DFT results

compound, space group, system, method, lowest optical phonon frequency at Γ (imaginary shown as negative) [cm-1]
B6Si, R-3m, -, PET-OMat-S (machine-learned potential), 181.0
trigonal Sc₂B, No. 164, -, r2SCAN+D3(BJ), 196.1
trigonal CaSn₂, No. 164, -, DFT-PBEsol, 134.6
orthorhombic Cd₂HgS₂Te, No. 44, +3% biaxial (010) strain at constant perpendicular cell length, PET-OMat-S (machine-learned potential), 29.50
orthorhombic Sc₆AlN₇, No. 71, biaxially strained by +1.6% in the (001) plane, PET-OMAD-S (machine-learned potential), -109.6
cubic BaSrAgBi, No. 216, at 4 gigapascals, BLYP, 65.08
tetragonal BaLaCoO₄, No. 107, -, DFT-PBEsol, 98.41
cubic Y₂Si₂O₇ (yttrium disilicate), No. 227, -, DFT-r2SCAN, 74.95